DFT results

Ti3VMn4 [P4/mmm], neutral V-on-Ti antisite (site 1 of 2), 32-atom cell
functional: DFT (PBEsol)
remark: doubtful: the average over energy may be far from the value at the Fermi level itself, and can even change the other way
average DOS within approximately ±0.4 eV of the Fermi level: 0.919 states/eV per atom

Hf4NbMoC6 [Amm2]
functional: AM05
average DOS within approximately ±0.4 eV of the Fermi level: 0.429 states/eV per atom

Ti10Ga6N [P-31m], Al substituting for Ga, 8.33% Al
functional: HSE06 hybrid DFT
average DOS within approximately ±0.4 eV of the Fermi level: 0.622 states/eV per atom

MgScCo4B4 [P4/mmm, No. 123], neutral B-on-Co antisite defect, 40-atom supercell
functional: r2SCAN+rVV10
average DOS within approximately ±0.4 eV of the Fermi level: 0.433 states/eV per atom

TiSnPt2Se8 [P3m1], neutral Sn-on-Pt antisite (site 1 of 2), 36-atom cell
functional: r2SCAN+D3(BJ)
average DOS within approximately ±0.4 eV of the Fermi level: 0.183 states/eV per atom

ScZnGa5 [P4/mmm, No. 123], neutral Ga interstitial, 28-atom supercell
functional: HISS
average DOS within approximately ±0.4 eV of the Fermi level: 0.280 states/eV per atom

HfRuNiZn [Pmmm, No. 47], Li incorporated on the Ni sublattice, 1/8 substitution
functional: r2SCAN+rVV10
average DOS within approximately ±0.4 eV of the Fermi level: 0.310 states/eV per atom

Na2NbF6 [P42/mnm, No. 136]
functional: DFT (PBEsol)
average DOS within approximately ±0.4 eV of the Fermi level: 0.923 states/eV per atom

V6RhGa [Pm-3, No. 200], Au incorporated on the Rh sublattice, 1/4 substitution
functional: r2SCAN+rVV10
average DOS within approximately ±0.4 eV of the Fermi level: 1.077 states/eV per atom

HfVGe [Fmmm]
functional: LAK
average DOS within approximately ±0.4 eV of the Fermi level: 0.479 states/eV per atom

Sc8Ta [I4/mmm, No. 139], neutral H interstitial, 27-atom supercell
functional: rev-vdW-DF2
average DOS within approximately ±0.4 eV of the Fermi level: 1.513 states/eV per atom

Pd5In [R32, No. 155]
functional: HSE12
average DOS within approximately ±0.4 eV of the Fermi level: 0.423 states/eV per atom